At the B3LYP level, a V_Ga× center (site 3 of 4) in Al1 As5 Ga4 (space group R3m) (30 atoms/cell) shows a calculated largest Eg near the Fermi energy of 0.532 eV and a calculated occupied-unoccupied gap of 0.000 eV. When Al0.2Ga0.8As (alloy, F-43m) is measured, the band gap is 1.7 eV (film, host layers of quantum well solar cell).
According to GFN1-xTB (tight binding), a Bi_Sn center in C5 Si4 Sn1 (space group I-4m2) (1 out of 5) has a calculated largest Eg near the Fermi energy of 1.846 eV and a calculated occupied-unoccupied gap of 0.000 eV.
At the PBE+D3(BJ) level, Si substituting for Al (site 1 of 2) in ZnAl2Se2Te2 (space group C2) (25% Si) shows a calculated largest Eg near the Fermi energy of 0.615 eV and a calculated occupied-unoccupied gap of 0.000 eV.
According to PBEsol, Al1 Ga1 In1 P3 (space group P3m1) ((0001) biaxial strain ε∥ = +1%, ordered-cell indexing) has a calculated largest Eg near the Fermi energy of 0.981 eV and a calculated occupied-unoccupied gap of 0.981 eV.
According to r2SCANh, an As_O center in O3 Sc2 (space group R-3c) (1 out of 24) (remark: doubtful) has a calculated largest Eg near the Fermi energy of 1.739 eV. Experiment gives undoped O3 Sc2 (Ia-3) a band gap of 5.9 eV (single crystal).
According to HSE06, K2Ag2SiGeO6 (space group C2) has a calculated largest Eg near the Fermi energy of 2.691 eV and a calculated occupied-unoccupied gap of 2.691 eV.
At the LAK level, Ge3Si3N8 (space group P-6) shows a calculated largest Eg near the Fermi energy of 4.029 eV and a calculated occupied-unoccupied gap of 4.029 eV.
At the r²SCAN level, Br substituting for S in Pb4SSe2Te (space group Pmmm) (1 in 4) shows a calculated largest Eg near the Fermi energy of 0.429 eV and a calculated occupied-unoccupied gap of 0.000 eV.
At the r²SCAN level, a neutral O vacancy (site 2 of 2) in Sr2CrO4Cl (space group Pbcm) (32-atom cell) shows a calculated largest Eg near the Fermi energy of 1.355 eV and a calculated occupied-unoccupied gap of 0.182 eV.
According to r2SCAN+D3(BJ), Se1 Te1 (space group P2) has a calculated largest Eg near the Fermi energy of 0.316 eV and a calculated occupied-unoccupied gap of 0.316 eV. As measured, Se0.5Te0.5 (alloy, P3121) has an optical gap of 0.75 eV (approximate, nominal composition, optical absorption).
According to HSE06, a neutral Li interstitial in CoGa2O4 (space group Fd-3m) (28-atom cell) (remark: doubtful) has a calculated largest Eg near the Fermi energy of 1.157 eV. When undoped CoGa2O4 (spinel, Fd-3m) is measured, the optical gap is 3.55 eV (single crystal, pseudo-direct, optical absorption).
According to PBE, a Ge_Al center (4-fold site) in Al2 Ga1 In1 Se6 (space group Cm) (doped with 25% germanium) has a calculated largest Eg near the Fermi energy of 0.273 eV and a calculated occupied-unoccupied gap of 0.000 eV.
According to PBE0@PBE, cubic Ca3PCl3 has a calculated largest Eg near the Fermi energy of 3.672 eV and a calculated occupied-unoccupied gap of 3.672 eV.
According to WC, high-temperature tetragonal NbPO5 has a calculated largest Eg near the Fermi energy of 3.089 eV and a calculated occupied-unoccupied gap of 3.089 eV.
At the HSE06@PBE level, Ge2 N4 Si1 (space group Cc) shows a calculated largest Eg near the Fermi energy of 4.122 eV and a calculated occupied-unoccupied gap of 4.122 eV.
At the PBE level, a V_Al× center in Al2 Mg1 S2 Se2 (space group I41md) (28 atoms/cell) shows a calculated largest Eg near the Fermi energy of 1.551 eV and a calculated occupied-unoccupied gap of 0.000 eV.